Q: What does r2SCAN give for an O atom (bonded to 1 In, 1 Ga and 1 Zn at 1.84 to 2.09 Å) in amorphous InGaZnO4 with a low mass density of 5.24 g cm⁻³ (defect-free, melt-quenched sample 5) (remark: such values missed their lab check; a learned potential made the glass)?
A: The ¹⁷O quadrupole coupling constant (C_Q) is 3.77 MHz and the η_Q is 0.61.

Q: What does LAK on r2SCAN geometries give for an O atom (bonded to 1 In and 2 Ga; 2.77 Å from the defect) at interstitial H (charge +1; as a hydroxyl; nearest metals Ga at 2.3 Å, In at 2.4 Å, Ga at 2.5 Å, Ga at 2.8 Å and In at 3.0 Å) in amorphous 2:1:1 indium-gallium-zinc oxide (remark: such values missed their lab check; a learned potential made the glass)?
A: The ¹⁷O quadrupole coupling constant (C_Q) is 4.33 MHz.